Q: What does rVV10 give for Ca2LaN2 (space group C2/m, no. 12)?
A: The density of states within about 0.4 eV of the Fermi level is 0.212 states/eV per atom.

Task: estimate the BEEF-vdW result for a neutral gallium-on-cobalt antisite in Zr4CoGa (space group P4/mcc, no. 124) (periodic cell with 24 atoms).
Answer: density of states within about 0.4 eV of the Fermi level 1.248 states/eV per atom

Task: estimate the PBEsol result for a neutral oxygen vacancy in Ba2TiRuO6 (space group I4/mmm, no. 139) (periodic cell with 30 atoms).
Answer: density of states within about 0.4 eV of the Fermi level 0.348 states/eV per atom, spin polarisation near the Fermi level -47.03 %, net spin moment of the cell 5.992 μB and largest spin moment on one atom 1.457 μB

Task: estimate the WC result for Pt substituting for Au in NbAu2 (space group P6/mmm) (8.33% Pt).
Answer: density of states within about 0.4 eV of the Fermi level 0.332 states/eV per atom

Task: estimate the r2SCAN result for an iron-on-cobalt substitution (8-fold site) in Sc3TaCo4 (space group P4/mmm, no. 123) (1 in every 16 substituted) (remark: doubtful: the cell isn't fully relaxed).
Answer: density of states within about 0.4 eV of the Fermi level 0.465 states/eV per atom, spin polarisation near the Fermi level 44.96 %, net spin moment of the cell 10.06 μB and largest spin moment on one atom 2.104 μB

Task: estimate the HSE06 result for a neutral gallium vacancy (site 2 of 5) in Sr2MgGa7 (space group P-4m2, no. 115) (periodic cell with 30 atoms).
Answer: density of states within about 0.4 eV of the Fermi level 0.246 states/eV per atom

Q: What does r2SCAN give for a neutral ruthenium vacancy in YbRu2Si2 (space group I4/mmm, no. 139) (periodic cell with 25 atoms) (remark: doubtful: the average over energy may be far from the value at the Fermi level itself, and can even change the other way)?
A: The density of states within about 0.4 eV of the Fermi level is 2.860 states/eV per atom.

Q: What does r2SCAN give for NiCu6Zn (space group P4/mmm, no. 123)?
A: The density of states within about 0.4 eV of the Fermi level is 0.347 states/eV per atom.

Q: What does TM give for RuPt (space group P4/mmm, no. 123)?
A: The density of states within about 0.4 eV of the Fermi level is 1.349 states/eV per atom.

Task: estimate the HSE06 result for Ba2Ta15O32 (space group R-3, no. 148).
Answer: density of states within about 0.4 eV of the Fermi level 0.122 states/eV per atom

Q: What does r2SCAN give for a neutral selenium vacancy (site 2 of 2) in Pd3Se4 (space group R-3m, no. 166) (periodic cell with 28 atoms)?
A: The density of states within about 0.4 eV of the Fermi level is 0.360 states/eV per atom.

Q: What does HSE06 give for Au3Ag7 (space group P-1, no. 2)?
A: The density of states within about 0.4 eV of the Fermi level is 0.209 states/eV per atom.

Task: estimate the r2SCAN result for a bismuth-on-antimony substitution in Ni3Sb (space group Pm-3n, no. 223) (1 in every 8 substituted).
Answer: density of states within about 0.4 eV of the Fermi level 1.097 states/eV per atom

Q: What does r2SCAN give for a fluorine-on-boron substitution in α-MoB2 (space group P6/mmm, no. 191) (1 in every 16 substituted)?
A: The density of states within about 0.4 eV of the Fermi level is 0.427 states/eV per atom.

Q: What does HSE06 give for MgLaPtGe2 (space group I-4m2, no. 119)?
A: The density of states within about 0.4 eV of the Fermi level is 0.203 states/eV per atom.

Q: What does r2SCAN+D3(BJ) give for a chlorine-on-oxygen substitution in LaTiO3 (space group R-3c, no. 167) (1 in every 18 substituted)?
A: The density of states within about 0.4 eV of the Fermi level is 0.527 states/eV per atom.

Q: What does r2SCAN give for V6AsP (space group Pm-3)?
A: The density of states within about 0.4 eV of the Fermi level is 0.681 states/eV per atom and the energy of mixing from V3P and V3As in the Pm-3n structure is 6.409 meV/atom.

Task: estimate the PBEsol result for Al substituting for Co in Cs2CoF6 (space group Fm-3m) (1 in 4).
Answer: density of states within about 0.4 eV of the Fermi level 0.592 states/eV per atom, spin polarisation near the Fermi level -59.44 %, net spin moment of the cell 3.995 μB and largest spin moment on one atom 0.989 μB

Q: What does GFN1-xTB (tight binding) give for a neutral Ti vacancy (site 3 of 3) in TaTi5O12 (space group C2/m) (36-atom cell)?
A: The density of states within about 0.4 eV of the Fermi level is 0.811 states/eV per atom.

Task: estimate the r2SCAN result for a copper-on-manganese substitution in MoMnFeAl (space group F-43m, no. 216) (1 in every 8 substituted).
Answer: density of states within about 0.4 eV of the Fermi level 0.394 states/eV per atom

Q: What does optB88-vdW give for the neutral carbon interstitial in RuCu2Al3 (space group P4/mmm, no. 123) (periodic cell with 24 atoms)?
A: The density of states within about 0.4 eV of the Fermi level is 0.227 states/eV per atom.

Task: estimate the PBEsol result for a rhenium-on-silicon substitution in β1-Ni3Si (dopant: Re, 25%).
Answer: density of states within about 0.4 eV of the Fermi level 0.789 states/eV per atom

Q: What does r2SCAN give for a neutral copper vacancy (next to 8 Cu and 4 Rh) in RhPdCu6 (space group P4/mmm, no. 123) (periodic cell with 32 atoms)?
A: The density of states within about 0.4 eV of the Fermi level is 0.672 states/eV per atom.

Task: estimate the r2SCAN result for Ta4NbMo2 (space group Cmmm, no. 65).
Answer: density of states within about 0.4 eV of the Fermi level 0.854 states/eV per atom and energy of mixing from Ta4Nb3 and Ta4Mo3 in the P6/mmm structure -5.087 meV/atom